{"formula": "KSeS", "sg": "I-42d", "case": "temperature: 300", "xc": "r2SCAN+rVV10", "lattice thermal conductivity in its best direction at 300 K by the Boltzmann equation in r2SCAN [W/(m K)]": 0.45, "mean lattice thermal conductivity with one isotope of each element at 300 K by the Boltzmann equation in r2SCAN [W/(m K)]": 0.42, "share of the heat-carrying phonons' scattering that is by four-phonon collisions at 300 K by the Boltzmann equation in r2SCAN [%]": 20, "free path beyond which half of the heat is carried at 300 K by the Boltzmann equation in r2SCAN [nm]": 8.7}
{"formula": "trigonal PtBa2K2", "sg": "P-3m1, No. 164", "case": "wavelength: 633, thickness: 10", "xc": "r2SCAN, for the best-conducting or the mean polarisation", "energy of the lowest plasmon for the best-conducting or the mean polarisation [eV]": 2.80}
{"formula": "MgAl2Cl6", "sg": "R-3", "xc": "r2SCAN+rVV10", "volume [Å³ per atom]": 26}
{"formula": "orthorhombic BeScB4", "sg": "Cmmm, No. 65", "xc": "DFT-PBE", "computed band gap [eV]": 0.0}
{"formula": "trigonal barium antimonate", "sg": "P-31m, No. 162", "xc": "DFT-r2SCAN", "mean electron effective mass [electron masses]": 0.45}
{"formula": "Hg3I", "sg": "I41/amd", "case": "no spin", "xc": "r2SCAN+rVV10", "volume [Å³ per atom]": 30}
{"formula": "hexagonal BeSrGe", "sg": "P6_3/mmc, No. 194", "case": "element: Ge", "xc": "PBEsol, harmonic", "lowest optical phonon at Γ (negative if imaginary) by PBEsol [cm⁻¹]": 96, "highest phonon at Γ without the LO shift by PBEsol [cm⁻¹]": 397, "lowest phonon among the waves that double the cell (negative if imaginary) by PBEsol [cm⁻¹]": 55, "most imaginary phonon (negative, or 0 if there is none) by PBEsol [cm⁻¹]": 0, "top of the phonon spectrum by PBEsol [cm⁻¹]": 480, "mean phonon frequency by PBEsol [cm⁻¹]": 217}
{"formula": "cubic beryllium tungstate", "sg": "F-43m, No. 216", "xc": "DFT-r2SCAN", "formation energy [eV per atom]": -2.5}